DFT results

La5YO9 (P3m1) was studied in DFT-r2SCAN (remark: doubtful), where its effective mass of electrons equals 1.43 m0.